Task: estimate the r2SCAN result for a freestanding sheet of Sn₂ZrS₆.
Answer: ionization energy 7.00 eV

Q: What does GW (G0W0 from r2SCAN) give for MgPb2Zn3Te6 (P3m1)?
A: The theoretical smallest direct gap is 1.921 eV.

Q: What does PBEsol give for Co₅Cu (P2/m, no. 10) ((010) in-plane biaxial strain of +3%)?
A: The magnetic moment is 1.37 μB per atom.

Q: What does r2SCAN give for ordered Hf₀.₂₅Zr₀.₇₅Sb₀.₅P₀.₅ (P3m1, no. 156) (-1.5% biaxial strain parallel to (101̄0), zero out-of-plane strain)?
A: The density of states within about 0.2 eV of the Fermi level is 0.231 states/eV per atom, the energy relative to the unstrained cell is 8.827 meV/atom and the mean in-plane stress, positive in tension is -4.654 GPa.

Q: What does MACE-MPA-0 (machine-learned potential) give for CoPtAl₆ (P6̄m2, no. 187) (remark: without LO-TO splitting)?
A: The highest zone-center phonon is 436 cm⁻¹.

Q: What does rev-vdW-DF2 give for Zr4S2Se5Te (P3m1)?
A: The volume is 25.0 Å³ per atom.

Q: What does r2SCAN give for ordered Ge₀.₅Si₀.₅O₂ (I4₁md, no. 109) ((001) in-plane biaxial strain of +1.5%)?
A: The volume is 8.7 Å³ per atom.

Q: What does r2SCAN+D3(BJ) give for C7H10O5 (P21)?
A: The lattice constant a is 5.171 Å, the lattice constant b is 7.686 Å, the lattice constant c is 9.620 Å, the density is 1.516 g/cm³, the mean distance to the nearest neighbour is 1.144 Å and the β of the conventional cell is 93.67 °.

Q: What does HSE06+BSE give for KAuSe₂O₈ (P1̄, no. 2) (in the unit cell of KAuS₂O₈)?
A: The binding energy of the lowest direct exciton is 2.266 eV, the energy of the lowest bright exciton is 3.031 eV and the onset of strong absorption (10 per μm) is 2.926 eV.

Task: estimate the PBEsol result for ZnRh₇ (Fm3̄m, no. 225).
Answer: formation energy -0.07 eV per atom

Task: estimate the PBEsol result for Ti3AlN2 (P63/mmc) (remark: without LO-TO splitting).
Answer: highest zone-center phonon 587 cm⁻¹

Task: estimate the r2SCAN result for Lu₃YO₆ (R3̄, no. 148) (in the unit cell of Lu₃ScO₆).
Answer: mean distance to the nearest neighbour 2.147 Å and mean distance from the Y site to its 6 nearest neighbours 2.198 Å

Task: estimate the PBEsol result for Gd2Co2B3C (P1).
Answer: lattice constant a 3.761 Å, lattice constant b 3.813 Å, lattice constant c 7.316 Å, density 7.651 g/cm³, mean distance to the nearest neighbour 1.928 Å and shortest distance from Gd to its first shell of neighbours 2.647 Å

Q: What does r2SCAN give for MgGeF6 (P-31c) (on the lattice of MgTiF6)?
A: The mean distance to the nearest neighbour is 1.837 Å and the mean distance from the Ge site to its 6 nearest neighbours is 1.812 Å.

Q: What does PET-OMat-S (machine-learned potential) give for Cr₂NiZn (P4/mmm, no. 123)?
A: The shear modulus (Hill average) is 47.10 GPa, the Young's modulus (Hill average) is 121.5 GPa, the highest zone-centre vibration of the computed cell is 292.1 cm⁻¹ and the Poisson's ratio (Hill average) is 0.290.

Q: What does HSE06+BSE give for Lu₂ScAlO₆ (C2/m, no. 12)?
A: The refractive index at 589 nm with excitons is 2.075.